DFT results

Formula & System & Functional & Remark & Area-normalized net Bader charge of the bottom RhAl slab [e/nm²] & net Bader charge per unit area of the TiN [e/nm²] & Areal net Bader charge of the upper RhAl [e/nm²] \\
\hline
two CsCl-type RhAl(110) crystals separated by 7 atomic planes of rock-salt TiN(111) with Ti termination & lowest layer named first, shared in-plane supercell holding 6:10:6 surface cells, peak strain 1.7%, angle between close-packed rows across the lower interface 19°, across the upper 19° & r2SCAN & an idealized interface & -5.5 & 11.0 & -5.5 \\